We ran optB88-vdW on rev-vdW-DF2 geometries on an ordered monolayer of the phosphonic acid C6H7O3P (R-PO(OH)2 → RPO3* + H2, R = phenyl) on bare Cu(100) (4.51 molecules per nm², 2 per cell) (remark: not checked against measurements; noisy by about 0.05 eV) and found that its work function of the bare surface is 4.83 eV.